Calculated properties

* tetragonal Pd2SeBr2 (I4_1/amd): r2SCAN+rVV10 electron DOS mass m_de 3.1 mₑ, N_C (300 K) 1.3e+20 per cm³, gap to the next-higher conduction band 0.77 eV, effective mass of a hole (m*_h) 0.85 mₑ, valence band DOS mass 1.7 mₑ, 300 K effective density of valence-band states N_V 5.6e+19 per cm³
* C9H6S2 (P-1): r2SCAN+rVV10 electron DOS mass m_de 6.4 mₑ, N_C (300 K) 4e+20 per cm³, gap to the next-higher conduction band 0.22 eV, effective mass of a hole (m*_h) 3.4 mₑ, valence band DOS mass 4.4 mₑ, 300 K effective density of valence-band states N_V 2.3e+20 per cm³
* trigonal K3Zn2CoF9 (P-3m1): r2SCAN+U electron DOS mass m_de 25 mₑ, N_C (300 K) 3.2e+21 per cm³, splitting between the lowest CB and the next like-spin CB 0.20 eV, valence band DOS mass 25 mₑ, 300 K effective density of valence-band states N_V 3.2e+21 per cm³, energy separation to the next valence band of the same spin 0.00 eV
* monoclinic MnPdRuO6 (C2/c): r2SCAN+U electron DOS mass m_de 3.0 mₑ, N_C (300 K) 1.3e+20 per cm³, splitting between the lowest CB and the next like-spin CB 0.00 eV, exchange splitting between the conduction band minima of the two spin channels 0.87 eV, effective mass of a hole (m*_h) 2.1 mₑ, valence band DOS mass 2.1 mₑ